DFT results

Formula	Symmetry	System	Functional	Remark	Result
(100)-oriented BiKO2 surface	C2/c	15.9 Å thick film	MACE-MPA-0 (machine-learned potential)	-	surface energy 0.5 J/m²
Zr5Ru	P4/mmm	(110) surface, 9.2 Å film	HSE06	-	calculated band gap 0.0 eV
Pd9ZnBi2	P4/mmm	-	optB88-vdW	doubtful: it includes the strain energy of another functional's geometry	energy of formation -0.2 eV per atom
(11-20)-oriented CdS2Te2Zn3 surface	P3m1	10.3 Å thick film	MGGAC	-	electron affinity 3.5 eV
PtAu3	Pmmm	(110) surface, 4.6 Å film	PBEsol	-	density of states within about 0.2 eV of the Fermi level 0.767 states/eV per atom
wurtzite BP	-	substitutional Mn impurity at the B site, on 1 of 36 sublattice sites	HLE17	doubtful: the moment doesn't fit the electron count, so bands are partly filled on this k-mesh	net spin moment of the cell 4.11 μB; largest spin moment on one atom 3.672 μB
(100)-oriented MgPb2Se5Sn2 surface	Imm2	8.3 Å thick film	PBEsol	-	surface energy 0.3 J/m²
S3Sn2	-	2D form	HSE06	-	ionization potential 6.1 eV